DFT results

ScAu₈Ga₂ (001) (C2/m, No. 12) (13.0 Å thick film) was studied in PBEsol, where its γ_surf equals 0.95 J/m^2.
Fe₂Co₂PtNi (101̄0) (P3̄m1, No. 164) (10.5 Å thick film) was studied in HSE06 (remark: doubtful: it includes the strain energy of another functional's geometry), where its γ_surf equals 1.96 J/m^2.
Within HSE06, SrPdP (112̄0) (P6̄m2, No. 187) (10.2 Å thick film) (remark: doubtful: it includes the strain energy of another functional's geometry) is found to have a γ_surf of 1.05 J/m^2.
Within PET-OMat-S (machine-learned potential), Zr₄CoPt (110) (P4/mcc, No. 124) (9.1 Å thick film) is found to have a γ_surf of 1.48 J/m^2.